Calculated properties

an m-HfO2 (001) slab in vacuum (P21/c, 6 cation layers) (clean surface, 2×1 supercell) was studied in r2SCAN+rVV10 (remark: not checked against measurements), where its layer-resolved ECoN averaged over both slab faces, cation layer 1 from the surface equals 4.9, its layer-resolved ECoN averaged over both slab faces, cation layer 2 from the surface equals 6.3 and its layer-resolved ECoN averaged over both slab faces, cation layer 3 from the surface equals 6.6.
Within r2SCAN+rVV10, a freestanding ZrO2 membrane with (100) faces and 4 cation layers, derived from the polar oIII polymorph (Pca2_1) (uncapped clean surfaces, c-axis polar) (remark: not checked against measurements; it may have no barrier to the lower form; only metastable) is found to have an effective coordination number (ECN) in cation layer 1, counting from the face with higher E_vac of 4.9, an effective coordination number (ECN) in cation layer 2, counting from the face with higher E_vac of 6.7, an effective coordination number (ECN) in cation layer 3, counting from the face with higher E_vac of 6.2 and an effective coordination number (ECN) in cation layer 4, counting from the face with higher E_vac of 4.8.
a t-Hf0.5Zr0.5O2 (001) slab in vacuum (P42/nmc, 6 cation layers) (indexed on a 3.6 × 3.6 × 5.2 Å cell, Hf and Zr in alternate planes, in-plane lattice relaxed, with areas as cut, bare) was studied in r2SCAN+rVV10 (remark: not checked against measurements; the film left that phase as it relaxed, and what it became depends on the search), where its layer-resolved ECoN averaged over both slab faces, cation layer 1 from the surface equals 5.2, its layer-resolved ECoN averaged over both slab faces, cation layer 2 from the surface equals 6.3 and its layer-resolved ECoN averaged over both slab faces, cation layer 3 from the surface equals 6.6.
Within r2SCAN+rVV10, free-standing TiO2 in the rutile structure (P42/mnm, (101) slab, thickness = 2 cation layers) (clean surface) (remark: not checked against measurements) is found to have a layer-resolved ECoN averaged over both slab faces, cation layer 1 from the surface of 4.2.